Formula, Symmetry, Case, Method, Remark, Isotropic ⁶⁹Ga hyperfine coupling a [MHz], Axial ⁶⁹Ga hyperfine coupling b (A∥ = a + 2b) [MHz]
InGaZnO4, P2/m, "Al on Zn's site next to a vacancy of In, Ga and Zn ordered in rows, charge -1, spin 1/2, on the In site with 6 O at a mean 2.19 Å, about Cs symmetry, nucleus: Ga with 5 O at 1.87 to 2.17 Å, 3.7 Å from the atom with the most spin, mean of 2 alike", PBEsol on HSE06 geometries, the isotropic part lacks core polarization, -8.23, 0.24